DFT-r2SCAN run on Sc₂SrS₄ [Pnma] finished: C44 = 50.6 GPa, C55 = 36.2 GPa, C66 = 40.1 GPa